aluminum arsenide (AlAs) [F-43m], Al-site Fe at the 30° As-core Shockley partial, Burgers vector 1/6⟨112⟩, line along ⟨110⟩, glide plane (111), core structure: glide set, with its core atoms paired along the line, one defect per 16.1 Å of line | DFT-r2SCAN | distance from Fe to its nearest atom (at the core, charge -1): 2.47 Å | Löwdin charge of Fe (at the core, charge -1): 0.99 e | Hirshfeld moment of Fe (at the core, charge -1): 3.41 μB | distance of its best site from the core's centre (charge -1): 1.8 Å | excess Voronoi volume of its best site in the clean core (charge -1): 7.8 %
interstitial Fe solute atom in hydrogenated amorphous silicon carbonitride SiCN:H (39% H), in the -1 charge state, mean over the most stable site of each cell | DFT-r2SCAN (remark: this method missed its lab check; the glass is a bond-switching model) | distance from Fe to its nearest atom: 1.75 Å
Si [Fd-3m], substitutional Fe on the Si site at a perfect 60° dislocation, Burgers vector 1/2⟨110⟩, line along ⟨110⟩, glide plane (111), core structure: glide set, with a 5/7 ring and its core atoms paired along the line, one defect per 15.4 Å of line | DFT-r2SCAN | distance from Fe to its nearest atom (at the core, charge 0): 2.25 Å | Löwdin charge of Fe (at the core, charge 0): 0.62 e | Hirshfeld moment of Fe (at the core, charge 0): 2.11 μB | distance of its best site from the core's centre (charge 0): 2.5 Å | excess Voronoi volume of its best site in the clean core (charge 0): -0.3 %
additional iron atom in the amorphous HfO2 matrix, in the +3 charge state, mean over the most stable site of each cell | DFT-r2SCAN (remark: this method missed its lab check; a learned potential made the glass) | distance from Fe to its nearest atom: 1.86 Å